First-principles data

crystal, symmetry, system, functional, calculated smallest direct gap [eV], observed
Ca3NSb, Pm-3m, "-3% biaxial strain in the (111) plane, other dimensions held", PBE0@PBE, 1.832, -
delafossite CuInO2, R-3m, -, revPBE, 0.792, -
LiNO₃, R-3c, under biaxial strain of +0.8% in the (0001) plane, HSE06@PBE, 5.591, -
B1 MgO, -, -, r²SCAN+rVV10, 5.761, band gap 7.77 eV